First-principles data

RPBE//rev-vdW-DF2 predicts that the formation of C2H5* and I* from CH3CH2I* on the Ru(0001) slab with Cp preadsorbed at a surface density of 1.9 nm⁻² (A = 1.59 nm²) (remark: the clean surface's cell may differ in width; further bonds break past the saddle) has a change in transition-state energy from the clean surface, with both energies relative to the gas of 0.33 eV.

r2SCAN+rVV10 predicts that the reaction Ge-H* + WF6 → Ge-WF5* + HF (ligand exchange on a hydrogen-ended surface) on Ge(111) saturated with one H on every outermost Ge atom (surface supercell of 1.25 nm²) (remark: not checked against measurements) has a binding energy before reaction (negative if bound) of -0.25 eV, a net reaction energy including product desorption, from separated reactants to separated products of 0.91 eV, a reaction energy ΔE, separated reactants → adsorbed products (before desorption) of 0.73 eV and a desorption energy of the volatile product of 0.18 eV.